- amorphous gallium zinc oxide with an atomic Ga:Zn ratio of 1:5, O atom (bonded to 4 Zn; 3.92 Å from the defect) at an O vacancy (charge +2; the missing O was bonded to 4 Zn; nearest metals Zn at 2.3 Å, Zn at 2.7 Å, Zn at 2.8 Å, Zn at 3.4 Å and Zn at 3.7 Å): HSE06 on r2SCAN geometries (remark: such values missed their lab check; a learned potential made the glass) oxygen-17 quadrupolar coupling C_Q -1.71 MHz
- amorphous oxide with a metal composition of In:Ga:Zn = 10:1:1, O atom (bonded to 3 In; 3.26 Å from the defect) at interstitial H (charge +1; as a hydroxyl; nearest metals In at 2.5 Å, In at 2.7 Å, Zn at 2.7 Å, In at 2.9 Å and In at 3.1 Å): LAK on r2SCAN geometries (remark: such values missed their lab check; a learned potential made the glass) oxygen-17 quadrupolar coupling C_Q 4.79 MHz
- amorphous oxide with a metal composition of In:Ga:Zn = 2:3:1, O atom (bonded to 1 In and 2 Ga; 1.64 Å from the defect) at interstitial H (charge -1; as a hydroxyl; nearest metals Ga at 2.5 Å, In at 2.5 Å, Ga at 2.6 Å, Ga at 3.0 Å and Ga at 3.0 Å): HSE06 on r2SCAN geometries (remark: such values missed their lab check; a learned potential made the glass; it may ionize in a larger cell; metals trap two of the electrons, and in HSE06 such forms are almost never as stable as charge +1) oxygen-17 quadrupolar coupling C_Q 3.87 MHz
- amorphous indium zinc oxide with an atomic In:Zn ratio of 2:1, O atom (bonded to 4 In; 3.46 Å from the defect) at an O vacancy holding one H (charge +1; as H on metal; the missing O was bonded to 3 In; nearest metals In at 2.0 Å, In at 2.1 Å, In at 2.8 Å, In at 3.3 Å and In at 3.7 Å): DFT-r2SCAN (remark: such values missed their lab check; a learned potential made the glass) oxygen-17 quadrupolar coupling C_Q -2.13 MHz, asymmetry ηQ of the quadrupole coupling tensor 0.39
- amorphous oxide with a metal composition of In:Ga:Zn = 1:1:4, O atom (bonded to 1 In and 2 Ga; 2.99 Å from the defect) at interstitial H (charge -1; as a hydroxyl; nearest metals Ga at 2.5 Å, In at 2.5 Å, In at 2.6 Å, In at 2.7 Å and Zn at 2.8 Å): LAK on r2SCAN geometries (remark: such values missed their lab check; a learned potential made the glass; it may ionize in a larger cell; metals trap two of the electrons, and in HSE06 such forms are almost never as stable as charge +1; includes a lasting rearrangement of the glass) oxygen-17 quadrupolar coupling C_Q 4.73 MHz
- amorphous oxide with a metal composition of In:Ga:Zn = 2:1:2, O atom (bonded to 2 In and 1 Zn; 3.93 Å from the defect) at interstitial H (charge -1; as H on metal; nearest metals Zn at 1.5 Å, Zn at 1.9 Å, Zn at 2.3 Å, In at 2.7 Å and Zn at 3.3 Å): HSE06 on r2SCAN geometries (remark: such values missed their lab check; a learned potential made the glass; usually not the lowest form at this charge; includes a lasting rearrangement of the glass; the sign means little, as η is near 1) oxygen-17 quadrupolar coupling C_Q 4.78 MHz
- amorphous InGaZnO4 of low density (5.53 g/cm³), O atom (bonded to 2 In, 1 Ga and 1 Zn; 2.98 Å from the defect) at an O vacancy holding two H (charge 0; as two H on metals; the missing O was bonded to 1 In and 2 Ga; nearest metals Ga at 1.6 Å, In at 2.2 Å, Ga at 2.5 Å, Zn at 2.9 Å and Ga at 3.6 Å): HSE06 on r2SCAN geometries (remark: such values missed their lab check; a learned potential made the glass) oxygen-17 quadrupolar coupling C_Q 3.34 MHz
- amorphous oxide with a metal composition of In:Ga:Zn = 1:1:2, O atom (bonded to 1 In and 2 Ga at 1.83 to 2.21 Å), quenched structure 1, no defects: DFT-r2SCAN (remark: such values missed their lab check; a learned potential made the glass) oxygen-17 quadrupolar coupling C_Q 5.76 MHz, asymmetry ηQ of the quadrupole coupling tensor 0.54
- amorphous indium gallium oxide with an atomic In:Ga ratio of 1:2, O atom (bonded to 2 In and 1 Ga; 3.82 Å from the defect) at interstitial H (charge -1; as a hydroxyl; nearest metals In at 2.6 Å, In at 2.7 Å, Ga at 2.9 Å, Ga at 3.0 Å and Ga at 3.2 Å): LAK on r2SCAN geometries (remark: such values missed their lab check; a learned potential made the glass; metals trap two of the electrons, and in HSE06 such forms are almost never as stable as charge +1; includes a lasting rearrangement of the glass) oxygen-17 quadrupolar coupling C_Q 4.68 MHz
- amorphous indium gallium oxide with an atomic In:Ga ratio of 3:1, O atom (bonded to 3 In at 2.03 to 2.21 Å), quenched structure 3, no defects: r2SCAN with semicore states (remark: such values missed their lab check; a learned potential made the glass) oxygen-17 quadrupolar coupling C_Q 4.36 MHz
- amorphous In-Zn oxide (In:Zn = 1:1), O atom (of a hydroxyl; neighbours In at 2.12 Å (which has 5 O), In at 2.16 Å (5 O), Zn at 2.46 Å (5 O); H at 1.040 Å; 1.04 Å from the defect) at interstitial H (charge +1; as a hydroxyl; nearest metals Zn at 2.4 Å, In at 2.5 Å, Zn at 2.6 Å, In at 2.7 Å and Zn at 2.7 Å): HSE06 on r2SCAN geometries (remark: such values missed their lab check; a learned potential made the glass; includes a lasting rearrangement of the glass) oxygen-17 quadrupolar coupling C_Q 3.57 MHz, asymmetry ηQ of the quadrupole coupling tensor 0.34
- amorphous oxide with a metal composition of In:Ga:Zn = 5:1:3, O atom (bonded to 1 In and 3 Zn at 1.96 to 2.20 Å), quenched structure 4, no defects: DFT-r2SCAN (remark: such values missed their lab check; a learned potential made the glass; the sign means little, as η is near 1) oxygen-17 quadrupolar coupling C_Q -2.16 MHz, asymmetry ηQ of the quadrupole coupling tensor 1